| Compound | Symmetry | Case | Functional | Remark | Minimum Sn–O distance at maximum stress among atoms that are neighbors in the unstrained crystal [Å] | d_max(Sn–O) at peak stress over pairs that are neighbors at zero strain [Å] |
|---|---|---|---|---|---|---|
| tin(IV) oxide | P42/mnm | rutile type, tensile loading in the [100] direction, transverse and shear stresses relaxed | r2SCAN | past the first instability in r2SCAN | 2.05 | 2.37 |